First-principles data

[r2SCAN] Si dangling-bond center (•Si≡N3) with its Si replaced by As near the interface between SiO2 and the underlying Si3N4, 6.8 Å into the a-Si3N4 from interface 1 (remark: one site in one model; one charge is only metastable; the glass itself may hold the carrier; the same calculation in HSE06 missed its lab check): thermodynamic charge-state transition energy (+2/+1) measured from the valence band top of amorphous Si3N4 = -0.02 eV, thermodynamic charge-state transition energy (+2/0) measured from the valence band top of amorphous Si3N4 = -0.17 eV, thermodynamic charge-state transition energy (+1/0) measured from the valence band top of amorphous Si3N4 = -0.33 eV